First-principles data

| compound | symmetry | method | result |
|---|---|---|---|
| LiMgHgF₆ | No. 15 | r2SCAN | net magnetic moment 0.0 μB per atom |
| K₂Te₂O₇ | No. 74 | r2SCAN | r2SCAN gap without the coupling 1.21 eV |
| La₄Ru₂In₅ | No. 10 | r2SCAN | interband ε2 (0.5 eV) 96; interband ε2 (0.75 eV) 59; interband ε2 (1 eV) 40; interband ε2 (1.25 eV) 31; interband ε2 (1.5 eV) 26; interband ε2 (2 eV) 17 |
| CoNi₇ | No. 225 | r2SCAN | formation energy 0.0 eV per atom |